First-principles data

r2SCAN predicts that a Zn atom (bonded to 5 O; 3.76 Å from the defect) at an O vacancy (charge +2; the missing O was bonded to 4 Zn; nearest metals Zn at 1.9 Å, Zn at 2.0 Å, Zn at 2.1 Å, Zn at 2.5 Å and Zn at 2.9 Å) in amorphous In-Zn oxide (In:Zn = 1:5) (remark: not checked against measurements; a learned potential made the glass; without the cell's charged background, about 0.2 eV higher per unit of positive charge; with the core hole its sign may differ) has a Zn 1s binding energy shift without final-state effects, relative to the Zn average in the defect-free film of 0.18 eV and an initial-state Zn 1s core-level binding energy shift relative to the same atom in the defect-free structure of 0.04 eV.
LAK on r2SCAN geometries gives an O atom (neighbours Ga at 1.81 Å (which has 3 O), Ga at 1.89 Å (4 O), In at 2.12 Å (6 O); 3.2 Å from the defect) at an O vacancy (charge +1; the missing O was bonded to 3 Ga; nearest metals Ga at 1.8 Å, Ga at 2.2 Å, Ga at 2.4 Å, Ga at 3.4 Å and Ga at 3.5 Å) in amorphous In-Ga oxide (In:Ga = 1:5) (remark: a learned potential made the glass; this form is never the stable one in HSE06) a site-projected s spin magnetisation (PAW sphere) of 0.006 electrons and a l = 1 projected spin population in the atom's PAW augmentation sphere of 0.078 electrons.
LDA gives a superlattice of alternating (111) layers of perovskite SrTiO3 and SrHfO3 (1/3 cation-layer stacking, stress-free) (remark: not checked against measurements) an E − 0.25 E(perovskite SrTiO3) − 0.75 E(perovskite SrHfO3) of 56.9 meV per formula unit.
PBE0-D3(BJ)//ωB97X-D3(BJ) predicts that the gas-phase DEA reaction CrO2F2 + e⁻ → CrO2F⁻ + F (remark: not checked against measurements; the double hybrid and the other functionals disagree) has a 0 K thermochemical threshold energy of 0.92 eV.
r2SCAN+rVV10 gives the reaction Ga-O + H2 → Ga-H + H-O of one molecule with one Ga-O bond in amorphous InGaZnO4 (at one 2.11 Å bond picked as typical, with the attacked Ga bonded to 5 O, and the leaving O to 1 Zn, 2 In and 1 Ga at angles of 98°, 110° and 139° to the bond, with the molecule beside it, before it reacts) (remark: a learned potential made the glass) a QTAIM charge of the attacked Ga center of 1.95 e, a leaving O Bader charge of -1.28 e, a QTAIM charge of the molecule's attacking H atom of 0.02 e and an AIM charge on the hydrogen atom being transferred of -0.04 e.
transition-state theory on r2SCAN+rVV10 gives the reaction N-H* + SiMe3Cl → N-SiMe3* + HCl (first ligand exchange) on β-phase Si3N4(0001) with surface group densities of 6.0 nm⁻² (NH2) and 6.0 nm⁻² (NH) (1.50 nm² surface cell) (remark: this method missed its lab check on barriers) a common logarithm of the barrier-crossing frequency per free site, in s⁻¹, from the gas at 1 Torr and 100 °C of -8.5, a common logarithm of the barrier-crossing frequency per free site, in s⁻¹, from the gas at 1 Torr and 200 °C of -6.9, a common logarithm of the barrier-crossing frequency per free site, in s⁻¹, from the gas at 1 Torr and 300 °C of -5.8, a common logarithm of the barrier-crossing frequency per free site, in s⁻¹, from the gas at 1 Torr and 400 °C of -5.0, a log10[k(100 °C)/s⁻¹], starting from the adsorbed state of -1.9 and a log10[k(200 °C)/s⁻¹], starting from the adsorbed state of 0.8.
transition-state theory with Eckart tunneling on PW6B95-D3(BJ)//ωB97X-D3(BJ) predicts that the gas-phase silylation WF6 + Si2H6 → W(SiH3)F5 + SiH3F (remark: not checked against measurements) has a log10(k∞/cm³ molecule⁻¹ s⁻¹) at 100 °C of -39.6, a log10(k∞/cm³ molecule⁻¹ s⁻¹) at 200 °C of -34.3, a log10(k∞/cm³ molecule⁻¹ s⁻¹) at 300 °C of -30.8 and a log10(k∞/cm³ molecule⁻¹ s⁻¹) at 400 °C of -28.3.
rev-vdW-DF2 predicts that an ordered monolayer of the phosphonic acid C6H7O3P (R-PO(OH)2 → RPO3H* + H*, R = phenyl, H* on a surface anion) on pristine (-111) facet of monoclinic-phase ZrO2 (2.25 molecules/nm², 1 per cell) (remark: protons moved, so the layer isn't quite the equation's product) has an average number of molecule–surface bonds of 3 per molecule and a mean bonding distance between oxygen in the molecule and zirconium in the surface of 2.19 Å.